DFT results

compound	method	remark	result
diffusion of Mg atoms along the Σ5 (210) symmetric tilt grain boundary ([001] tilt axis) in bcc Mo	r²SCAN	this method missed its lab check	magnesium interstitial or interstitialcy migration barrier in the [001] direction 0.78 eV
Mg diffusion along the Σ19 (331)[1-10] symmetric tilt grain boundary in fcc Al	PBEsol	the same calculation in r2SCAN missed its lab check; may depend on the cell's width	magnesium interstitial or interstitialcy migration barrier in the [1-10] direction 0.81 eV; magnesium interstitial or interstitialcy migration barrier in the [11-6] direction 0.99 eV